Simulation summary

Q: What does PBEsol on r2SCAN geometries give for Cu on a lattice site (Cu$_{\mathrm{Mo}}$) in Mo [Im$\bar{3}$m] (remark: not checked against measurements)?
A: The solution energy (against bulk Cu) is 1.06 eV.

Task: estimate the r2SCAN+rVV10 result for a shorted MFM stack of NbN(110)/o-Hf$_{0.5}$Zr$_{0.5}$O$_{2}$(001) (Pca21)/NbN(110) (8 cation planes thick, ordered alloy, rock-salt NbN strained to fit the film, abrupt single-domain model, polarization counted from cubic fluorite, at the interface that the polarization points toward) (remark: not checked against measurements; the film reconstructed here).
Answer: areal density of contacts from the film's Hf to the electrode's N 3.8 per nm², shortest length of contacts from the film's Hf to the electrode's N 2.20 Å, mean length of contacts from the film's Hf to the electrode's N 2.24 Å, areal density of contacts from the film's Zr to the electrode's Nb 13.9 per nm², shortest length of contacts from the film's Zr to the electrode's Nb 2.74 Å and mean length of contacts from the film's Zr to the electrode's Nb 3.27 Å